DFT results

Q: What does r2SCAN+U give for monoclinic LiTl2Cr3F12 (space group C2)?
A: The enthalpy of formation is -2.84 eV per atom.

Task: estimate the r2SCAN meta-GGA result for monoclinic Pr8C8Cl5 (space group P2_1/c).
Answer: enthalpy of formation -1.18 eV per atom